First-principles data

| crystal | space group | theory | result |
|---|---|---|---|
| monoclinic Pt2GeBi3 | Pm | r²SCAN+rVV10 | 5d-projected local density of states at the Fermi level per eV per platinum atom 0.13; 4s-projected local density of states at the Fermi level per eV per germanium atom 0.048; 4p-projected local density of states at the Fermi level per eV per germanium atom 0.26; 6s-projected local density of states at the Fermi level per eV per bismuth atom 0.028; 6p-projected local density of states at the Fermi level per eV per bismuth atom 0.32 |
| tetragonal La2Rh3AuSb4 | P-4m2 | r²SCAN | 5d-projected local density of states at the Fermi level per eV per lanthanum atom 0.40; 4f-projected local density of states at the Fermi level per eV per lanthanum atom 0.094; 4d-projected local density of states at the Fermi level per eV per rhodium atom 0.45; 5d-projected local density of states at the Fermi level per eV per gold atom 0.088; 5s-projected local density of states at the Fermi level per eV per antimony atom 0.046; 5p-projected local density of states at the Fermi level per eV per antimony atom 0.25 |
| rhombohedral Ba6Co2ON6 | R-3 | r²SCAN | 5d-projected local density of states at the Fermi level per eV per barium atom 0.13; 3d-projected local density of states at the Fermi level per eV per cobalt atom 0.58; 2p-projected local density of states at the Fermi level per eV per oxygen atom 0.047; 2p-projected local density of states at the Fermi level per eV per nitrogen atom 0.38 |
| orthorhombic Ti6Fe5 | Immm | r²SCAN | 3d-projected local density of states at the Fermi level per eV per titanium atom 0.33; 3d-projected local density of states at the Fermi level per eV per iron atom 0.25 |
| orthorhombic Pd3Pb2Te2 | Pmmn | r²SCAN | 4d-projected local density of states at the Fermi level per eV per palladium atom 0.16; 6s-projected local density of states at the Fermi level per eV per lead atom 0.019; 6p-projected local density of states at the Fermi level per eV per lead atom 0.21; 5s-projected local density of states at the Fermi level per eV per tellurium atom 0.006; 5p-projected local density of states at the Fermi level per eV per tellurium atom 0.26 |
| hexagonal Y3HgCd3Ga2 | P-62m | r²SCAN | 4d-projected local density of states at the Fermi level per eV per yttrium atom 0.53; 5d-projected local density of states at the Fermi level per eV per mercury atom 0.009; 4d-projected local density of states at the Fermi level per eV per cadmium atom 0.009; 4s-projected local density of states at the Fermi level per eV per gallium atom 0.006; 4p-projected local density of states at the Fermi level per eV per gallium atom 0.28 |
| Y3HfFe8 | R3m | r²SCAN | 4d-projected local density of states at the Fermi level per eV per yttrium atom 0.41; 5d-projected local density of states at the Fermi level per eV per hafnium atom 0.38; 3d-projected local density of states at the Fermi level per eV per iron atom 0.50 |
| Zr3Zn2In | P4/mmm | r²SCAN | 4d-projected local density of states at the Fermi level per eV per zirconium atom 1.18; 3d-projected local density of states at the Fermi level per eV per zinc atom 0.016; 5s-projected local density of states at the Fermi level per eV per indium atom 0.010; 5p-projected local density of states at the Fermi level per eV per indium atom 0.22 |
| tetragonal Zn5Al | P4/mmm | r²SCAN | 3d-projected local density of states at the Fermi level per eV per zinc atom 0.008; 3p-projected local density of states at the Fermi level per eV per aluminum atom 0.22 |
| Sc3RuRh2Si3 | Amm2 | r²SCAN | 3d-projected local density of states at the Fermi level per eV per scandium atom 0.39; 4d-projected local density of states at the Fermi level per eV per ruthenium atom 0.55; 4d-projected local density of states at the Fermi level per eV per rhodium atom 0.29; 3p-projected local density of states at the Fermi level per eV per silicon atom 0.22 |
| monoclinic LiMnBr4 | P2/m | r²SCAN+U+rVV10 | 3d-projected local density of states at the Fermi level per eV per manganese atom 0.19; 4p-projected local density of states at the Fermi level per eV per bromine atom 0.19 |
| trigonal La3Zn2Al | P-3m1 | r²SCAN | 5d-projected local density of states at the Fermi level per eV per lanthanum atom 1.41; 4f-projected local density of states at the Fermi level per eV per lanthanum atom 0.15; 3d-projected local density of states at the Fermi level per eV per zinc atom 0.018; 3p-projected local density of states at the Fermi level per eV per aluminum atom 0.65 |
| Pd7AgTe2 | I4/mmm | r²SCAN | 4d-projected local density of states at the Fermi level per eV per palladium atom 0.43; 4d-projected local density of states at the Fermi level per eV per silver atom 0.11; 5s-projected local density of states at the Fermi level per eV per tellurium atom 0.038; 5p-projected local density of states at the Fermi level per eV per tellurium atom 0.68 |
| orthorhombic Mn3Pd4Cu | Fmmm | r²SCAN | 3d-projected local density of states at the Fermi level per eV per manganese atom 0.15; 4d-projected local density of states at the Fermi level per eV per palladium atom 0.076; 3d-projected local density of states at the Fermi level per eV per copper atom 0.10 |
| tetragonal Hf5Co4Pd | P4/mmm | r²SCAN | 5d-projected local density of states at the Fermi level per eV per hafnium atom 0.69; 3d-projected local density of states at the Fermi level per eV per cobalt atom 0.20; 4d-projected local density of states at the Fermi level per eV per palladium atom 0.32 |
| monoclinic MgZnGa3 | P21/m | r²SCAN | 3d-projected local density of states at the Fermi level per eV per zinc atom 0.012; 4s-projected local density of states at the Fermi level per eV per gallium atom 0.10; 4p-projected local density of states at the Fermi level per eV per gallium atom 0.35 |